Simulation summary

[PET-OMAD-S (machine-learned potential)] cubic Zn₇Ti (space group Fm3̄m): bulk modulus = 89 GPa
[DFT-PBEsol] rhombohedral NdAuO₂ (space group R3̄m): cell volume per atom = 14.6 Å^3/atom